Calculated properties

We ran r2SCAN+rVV10 on a free-standing (010) slab of antipolar orthorhombic (Pbca) Hf0.5Zr0.5O2 with 6 cation layers (Miller indices referred to a 10.0 × 5.2 × 5.1 Å cell, alternating Hf and Zr planes, under -1.5% biaxial strain, clean surfaces) (remark: not checked against measurements) and found that its in-plane stress along the cell's 4.99 Å edge (of the equally strained bulk crystal, positive if tensile) is -6.33 GPa, its in-plane stress perpendicular to the cell's 4.99 Å edge (of the equally strained bulk crystal, positive if tensile) is -5.82 GPa, its in-plane shear stress magnitude along the cell's 4.99 Å edge (of the equally strained bulk crystal) is 0.01 GPa, its surface stress along the cell's 4.99 Å edge (positive if tensile) is 1.23 N/m, its surface stress perpendicular to the cell's 4.99 Å edge (positive if tensile) is -0.36 N/m and its magnitude of the shear surface stress along the cell's 4.99 Å edge is 0.00 N/m.